Computed values

## V8O (P42/mnm)
DFT-r2SCAN results
volumetric elastic modulus: 211 GPa
modulus of elasticity in shear: 72 GPa
Young's modulus E: 193 GPa